Computed values

Compound; Space group; Method; Result
Hf3Pd2Zn4; C2/m; r2SCAN; cell volume per atom 16.4 Å^3/atom
Ti5ZnBi2; I4/mcm; r2SCAN; cell volume per atom 18.6 Å^3/atom
Rb2GdInO4; P-3m1; r2SCAN; largest on-site spin moment (sphere-integrated) 6.85 μB
Hf3NbC4; Cmmm; r2SCAN; K0 264 GPa
ScMg2Rh2; Cmmm; r2SCAN; "electron occupation of the 3d subshell per scandium atom 1.8; centroid of the occupied Sc 3d PDOS (EF = 0) -2.43 eV; electron occupation of the 4d subshell per rhodium atom 8.7; centroid of the occupied Rh 4d PDOS (EF = 0) -2.35 eV"
Cu2IrS4; Imma; r2SCAN; "unscreened free-carrier plasma energy ħω_p 2.15 eV; minimum principal-axis bare plasma energy ħω_p,min 1.83 eV; energy of the lowest plasmon mode 21.13 eV; solar absorptance at zero transmittance 57 %; T_vis of a 10 nm film 49 %; bandwidth of hyperbolic dispersion 0.00 eV"
Y3CoIn3Ge2; P-62m; r2SCAN; "normalized volume derivative of the magnetic moment, (V/M)(dM/dV) 3.48; bulk modulus of elasticity 80.7 GPa"
LiThBr5; C2/c; r2SCAN+rVV10; cell volume per atom 35.8 Å^3/atom